First-principles data

Task: estimate the DFT (r2SCAN) result for potassium tantalate (Pm-3m) (-3% biaxial strain in the (001) plane, other dimensions held).
Answer: total energy per atom referenced to zero strain 44.58 meV per atom and average in-plane normal stress (+ tensile, − compressive) -19.80 GPa

Q: What does DFT (PBEsol) give for NbW4MoC6 (P-6m2) (-2% biaxial strain in the (0001) plane)?
A: The density of states N(E) averaged over approximately EF ± 0.4 eV is 0.253 states/eV per atom, the total energy per atom referenced to zero strain is 23.36 meV per atom and the average in-plane normal stress (+ tensile, − compressive) is -18.27 GPa.

Q: What does DFT (PBE) give for L12 Ag3In?
A: The density of states N(E) averaged over approximately EF ± 0.2 eV is 0.286 states/eV per atom.

Q: What does DFT (PBE) give for sodium chromium disulfide (R-3m) (on the lattice of NaCrSe2)?
A: The calculated band-gap energy is 0.97 eV.